DFT results

the reaction Ru(C6H6)(chd)* → Ru(C6H6)* + chd* on Ru(10-15) precovered with 1.2 chd per nm², 1.69 nm² cell, chd: 1,3-cyclohexadiene
functional: harmonic transition-state theory on RPBE//rev-vdW-DF2
remark: DFT didn't follow the whole path; may be too fast, as any rise to the separated fragments isn't counted
log10 γ (reaction probability per gas-phase collision with the surface, no blocking by the layer, 300 °C): -5.9

RhCl(PF3)2(a) → Rh(PF3)2(a) + Cl(a) on the Rh(211) surface with a preadsorbed chlorine density of 5.6 atoms/nm², lateral cell area: 1.78 nm²
functional: harmonic transition-state theory on rev-vdW-DF2
remark: this method missed its lab check on clean surfaces' barriers; the saddle has no imaginary mode on a rigid slab; may be too fast, as any rise to the separated fragments isn't counted
log10 γ (reaction probability per gas-phase collision with the surface, no blocking by the layer, 300 °C): 0.0

CH3CH2OH* → CH3CHOH* + H* on Mo(110) precovered with 2.7 CH2CHCH2/nm², lateral cell area: 1.12 nm²
functional: harmonic transition-state theory on optB88-vdW//rev-vdW-DF2
remark: the same calculation in rev-vdW-DF2 missed its lab check on clean surfaces' barriers; any barrier to entering the layer is left out
log10 γ (reaction probability per gas-phase collision with the surface, no blocking by the layer, 300 °C): -3.2

Cl transfer to the surface (SiCl4* → SiCl3* + Cl*) on the Si-terminated NbSi2(10-12) slab with a preadsorbed F layer of 16.3 atoms nm⁻², lateral cell area: 1.53 nm²
functional: harmonic transition-state theory on RPBE//rev-vdW-DF2
remark: the layer has a lower arrangement that the search missed; the barrier may be too high, as the path starts above the reactants' lowest state; the surface itself rearranges; counts from the reactant's rearranged layer; the top may be too high, as its layer is in a higher form than the reactant's; may include a further rebuilding of the surface; may be too fast, as any rise to the separated fragments isn't counted
log10 γ (reaction probability per gas-phase collision with the surface, no blocking by the layer, 300 °C): -45.9

reaction Ni(CH2CHCH2)(Cp)* → Ni(CH2CCH2)(Cp)* + H* on Ni-terminated δ-Ni2Si(100) (axes b < a < c) precovered with 22.9 Ni per nm², lateral cell area: 1.05 nm²
functional: harmonic transition-state theory on optB88-vdW//rev-vdW-DF2
remark: the same calculation in rev-vdW-DF2 missed its lab check on clean surfaces' barriers; the program warned about an electronic state; may be too fast, as any rise to the separated fragments isn't counted
log10 of the fraction of gas-phase collisions with the surface that lead to reaction at 300 °C: 0.0

surface reaction HCOOH(ads) → HCOO(ads) + H(ads) on Ir(111) precovered with 1.9 ethylcyclopentadienyl groups per nm², lateral cell area: 1.61 nm²
functional: harmonic transition-state theory on rev-vdW-DF2
remark: this method missed its lab check on clean surfaces' barriers; any barrier to entering the layer is left out
log10 γ (reaction probability per gas-phase collision with the surface, no blocking by the layer, 300 °C): -0.1

SiHCl3* dissociation to SiHCl2* + Cl* on the (111) face of Si-terminated NiSi2 carrying 7.8 CO per nm², lateral cell area: 1.15 nm²
functional: harmonic transition-state theory on RPBE//rev-vdW-DF2
remark: the layer has a lower arrangement that the search missed; the surface itself rearranges; counts from the reactant's rearranged layer; the top may be too high, as its layer is in a higher form than the reactant's; the layer is metastable; the barrier may be too low, as DFT didn't follow the whole path
log10 γ (reaction probability per gas-phase collision with the surface, no blocking by the layer, 300 °C): -13.6

dissociation of adsorbed SiH3N(CH3)2 into adsorbed N(CH3)2 and SiH3 on the Co/Si-terminated CoSi(100) surface bearing 1.9 cyclopentadienyl (Cp) per nm², lateral cell area: 1.56 nm²
functional: harmonic transition-state theory on rev-vdW-DF2
remark: this method missed its lab check on clean surfaces' barriers; may be too fast, as any rise to the separated fragments isn't counted
log10 γ (reaction probability per gas-phase collision with the surface, no blocking by the layer, 300 °C): 0.0

Cl transfer to the surface (SiCl2* → SiCl* + Cl*) on the Si-terminated Mo3Si(110) slab with a preadsorbed C layer of 8.9 atoms nm⁻², lateral cell area: 1.35 nm²
functional: harmonic transition-state theory on rev-vdW-DF2
remark: this method missed its lab check on clean surfaces' barriers; the saddle has no imaginary mode on a rigid slab; the surface itself rearranges; may include a further rebuilding of the surface; any barrier to entering the layer is left out
log10 γ (reaction probability per gas-phase collision with the surface, no blocking by the layer, 300 °C): 0.0

the reaction SiH3CH3* → SiH2CH3* + H* on Si-terminated MnP-type RhSi(011) (axes b < a < c) precovered with 8.8 CH3 per nm², 1.58 nm² cell
functional: harmonic transition-state theory on rev-vdW-DF2
remark: this method missed its lab check on clean surfaces' barriers; the layer has a lower arrangement that the search missed; the barrier may be too high, as the path starts above the reactants' lowest state; counts from the reactant's rearranged layer; the top may be too high, as its layer is in a higher form than the reactant's; the search may have missed a lower arrangement of the layer
log10 γ (reaction probability per gas-phase collision with the surface, no blocking by the layer, 300 °C): -13.8

the reaction HF* → F* + H* on Al/Ir-terminated IrAl(110) precovered with 11.7 F per nm², 1.02 nm² cell
functional: harmonic transition-state theory on r2SCAN+rVV10//rev-vdW-DF2
remark: the same calculation in rev-vdW-DF2 missed its lab check on clean surfaces' barriers; the layer has a lower arrangement that the search missed; the surface itself rearranges; counts from the reactant's rearranged layer; the top may be too high, as its layer is in a higher form than the reactant's; may include a further rebuilding of the surface; any barrier to entering the layer is left out
log10 γ (reaction probability per gas-phase collision with the surface, no blocking by the layer, 300 °C): -0.2

H transfer to the surface (SiH2Cl2* → SiHCl2* + H*) on the Si-terminated TaSi2(10-12) slab with a preadsorbed Br layer of 7.9 atoms nm⁻², lateral cell area: 1.53 nm²
functional: harmonic transition-state theory on RPBE//rev-vdW-DF2
remark: the layer has a lower arrangement that the search missed; the surface itself rearranges; the layer rearranges into a higher form than its reference, and a lower one may exist; may include a further rebuilding of the surface; the barrier may be far too high, as the top wasn't joined to the reactant; no saddle, as the path falls straight to the products
log10 γ (reaction probability per gas-phase collision with the surface, no blocking by the layer, 300 °C): -30.2

reaction SiH3N(CH3)2* → SiH2N(CH3)2* + H* on Si-terminated PtSi(011) (axes b < a < c) precovered with 3.8 CH2CHCH2 per nm², lateral cell area: 1.58 nm²
functional: harmonic transition-state theory on optB88-vdW//rev-vdW-DF2
remark: the same calculation in rev-vdW-DF2 missed its lab check on clean surfaces' barriers; any barrier to entering the layer is left out; may be too fast, as any rise to the separated fragments isn't counted
log10 γ (reaction probability per gas-phase collision with the surface, no blocking by the layer, 300 °C): -5.4

dissociation of adsorbed AlCl into adsorbed Al and Cl on Al/Rh-terminated RhAl(110) precovered with 8.9 O per nm², lateral cell area: 1.01 nm²
functional: harmonic transition-state theory on RPBE//rev-vdW-DF2
remark: the saddle has no imaginary mode on a rigid slab; the surface itself rearranges; the layer rearranges into a higher form than its reference, and a lower one may exist; may include a further rebuilding of the surface; any barrier to entering the layer is left out
log10 γ (reaction probability per gas-phase collision with the surface, no blocking by the layer, 300 °C): 0.0

reaction Sc(MeCp)3* → Sc(cyclo[C(CH2)CHCHCHCH])(MeCp)2* + H* on Al/Sc-terminated Al3Sc(111) precovered with 3.4 C2H5 per nm², lateral cell area: 2.03 nm²
functional: harmonic transition-state theory on rev-vdW-DF2
remark: this method missed its lab check on clean surfaces' barriers; the surface itself rearranges; the layer rearranges into a higher form than its reference, and a lower one may exist; any barrier to entering the layer is left out; may be too fast, as any rise to the separated fragments isn't counted
log10 γ (reaction probability per gas-phase collision with the surface, no blocking by the layer, 300 °C): -8.3

elementary step *SiHCl3 → *SiCl3 + *H on Si-terminated C54-TiSi2(111) in the presence of 8.8 preadsorbed CH3 per nm², lateral cell area: 1.36 nm²
functional: harmonic transition-state theory on RPBE//rev-vdW-DF2
remark: the barrier may be too high, as the path starts above the reactants' lowest state; the surface itself rearranges; the layer rearranges into a higher form than its reference, and a lower one may exist; may include a further rebuilding of the surface; a lower path, on which other bonds change too, may exist; the barrier may be too low, as DFT didn't follow the whole path; may be too fast, as any rise to the separated fragments isn't counted
log10 γ (reaction probability per gas-phase collision with the surface, no blocking by the layer, 300 °C): -22.3